DFT-r2SCAN run on La5Co3Te4 [R-3m] finished: E_form = -1.20 eV per atom
r2SCAN+U run on Al2TiVO6 [P1] finished: cell volume per atom = 9.5 Å³ per atom